compound	space group	case	theory	theoretical electronic band gap [eV]
ZrNi₂Si	P6₃/mmc, #194	(101̄0) face, film thickness 10.2 Å	BEEF-vdW	0.00
K₂Rb₂CdP₂	R3m, #160	-	HSE06	1.35